At the optB88-vdW//r2SCAN+rVV10 level, the reaction MoO2Cl2 → MoO2Cl* + Cl* at a full inhibitor layer of butanethiol (bound by BuSH → C4H9S* + ½ H2; 6.1 per nm²), less one molecule per cell, on W(110) (clean surface) (1.48 nm² cell) (remark: not checked against measurements; the inhibitors move aside, over an unknown barrier; the reference layer relaxed to a lower form; the top may be a constrained point on the way into the layer) shows a transition-state energy referenced to the reactants at infinite separation of -0.97 eV.

According to rev-vdW-DF2//r2SCAN+rVV10, the reaction O-H* + HfCl4 → O-HfCl3* + HCl at a full inhibitor layer of dichlorodimethylsilane (bound by SiMe2Cl2 + H* → SiC2H6Cl* + HCl; 3.3 per nm²) on amorphous HfO₂ surface with an OH density of 6.7 nm⁻² (1.19 nm² cell) (remark: not checked against measurements; one patch of a glass that a learned potential made) has a transition-state energy referenced to the reactants at infinite separation of 1.51 eV, a surface reaction barrier starting from the adsorbed state of 2.07 eV, a change in transition-state energy due to the inhibitor (inhibited − uninhibited, most favorable site on each) of 2.82 eV, a reaction energy from the separated reactants to the adsorbed products of 0.23 eV and a ΔE_rxn (separated reactants → separated products) of 0.48 eV.

At the optB88-vdW//r2SCAN+rVV10 level, the reaction [C11H19O2]* + Ru(tmm)(CO)3 → [C11H19O2]Ru(tmm)(CO)2* + CO (Ru(tmm)(CO)3 = tricarbonyl(trimethylenemethane)ruthenium) at a full inhibitor layer of 2,2,6,6-tetramethyl-3,5-heptanedione (enol) (bound by Hthd → C11H19O2* + ½ H2; 1.7 per nm²), less one molecule per cell, on clean (100) surface of TiN (1.78 nm² cell) (remark: not checked against measurements; a lower path may exist; a structure isn't fully relaxed; from a constrained structure, not a true saddle; its electronic state is in doubt) shows a transition-state energy referenced to the reactants at infinite separation of 2.51 eV and a surface reaction barrier starting from the adsorbed state of 3.86 eV.

At the rev-vdW-DF2//r2SCAN+rVV10 level, the reaction Hf(NMe2)4 → C8H23HfN4* + H* (by C-H scission, on the surface's metal atoms; Hf(NMe2)4 = tetrakis(dimethylamido)hafnium) at a full inhibitor layer of aniline (bound by aniline → C6H6N* + ½ H2; 4.0 per nm²), less one molecule per cell, on Ru(0001)-(2×2)-O (0.25 ML, hcp sites) (1.76 nm² cell) (remark: not checked against measurements) shows a transition-state energy referenced to the reactants at infinite separation of 0.05 eV, a surface reaction barrier starting from the adsorbed state of 0.96 eV, a change in transition-state energy due to the inhibitor (inhibited − uninhibited, most favorable site on each) of 1.97 eV and a reaction energy from the separated reactants to the adsorbed products of -0.09 eV.

According to rev-vdW-DF2//r2SCAN+rVV10, the reaction [C4H9S]* + SiH(NMe2)3 → NMe2* + [C4H9S]SiH(NMe2)2 (SiH(NMe2)3 = tris(dimethylamino)silane) at a full inhibitor layer of butanethiol (bound by BuSH → C4H9S* + ½ H2; 6.1 per nm²) on Cu(111) (clean surface) (1.48 nm² cell) (remark: not checked against measurements; a surface atom is drawn up, over an unknown barrier; an inhibitor lifts off the surface, over an unknown barrier; from a constrained structure, not a true saddle) has a transition-state energy referenced to the reactants at infinite separation of 4.46 eV and a surface reaction barrier starting from the adsorbed state of 4.86 eV.

At the optB88-vdW//r2SCAN+rVV10 level, the reaction O-[C3H9Si]* + Ta(NtBu)(NMe2)3 → O-Ta(NtBu)(NMe2)2* + [C3H9Si]NMe2 (Ta(NtBu)(NMe2)3 = (tert-butylimido)tris(dimethylamido)tantalum) at a full inhibitor layer of (dimethylamino)trimethylsilane (bound by SiMe3(NMe2) + H* → SiC3H9* + C2H7N; 2.8 per nm²) on amorphous SiO₂ surface with an OH density of 4.1 nm⁻² (1.45 nm² cell) (remark: not checked against measurements; from a constrained structure, not a true saddle; one patch of a glass that a learned potential made; the slab has a lower form) shows a transition-state energy referenced to the reactants at infinite separation of 1.63 eV and a surface reaction barrier starting from the adsorbed state of 2.57 eV.

According to HSE06-D3(BJ)//r2SCAN+rVV10, the reaction O-[C6H11]* + MoO2Cl2 → O-MoOCl2(O[C6H11])* at a full inhibitor layer of 3-hexyne (bound by hexyne + H* → C6H11*; 2.8 per nm²) on w-CoO(0001) with a bridging OH density of 5.7 × 10¹⁴ cm⁻² (Co native oxide model) (1.40 nm² cell) (remark: not checked against measurements; an unconfirmed saddle; its electronic state is in doubt) has a transition-state energy referenced to the reactants at infinite separation of 0.95 eV and a surface reaction barrier starting from the adsorbed state of 1.36 eV.